First-principles data

At the DFT (r2SCAN) level, YTi6Sn4 in R-3m shows a mean Bader basin volume V_Bader of Y of 16.6 Å^3, a mean Bader basin volume V_Bader of Ti of 14.0 Å^3 and a mean Bader basin volume V_Bader of Sn of 30.5 Å^3.
According to DFT (r2SCAN), Mg2IrPd in Fm-3m has an imaginary part of the interband dielectric function at 0.5 eV of 25, an imaginary part of the interband dielectric function at 0.75 eV of 30, an imaginary part of the interband dielectric function at 1 eV of 29, an imaginary part of the interband dielectric function at 1.25 eV of 27, an imaginary part of the interband dielectric function at 1.5 eV of 23 and an imaginary part of the interband dielectric function at 2 eV of 15.
At the r2SCAN+rVV10 level, C24H30N4O6P2 in P-1 shows an elastic stiffness C45 of 5.2 GPa, an elastic stiffness C46 of 3.2 GPa and an elastic stiffness C56 of 4.1 GPa.
According to r2SCAN+U, delta-Ce11O20 has a shortest Ce–O bond length of 2.24 Å.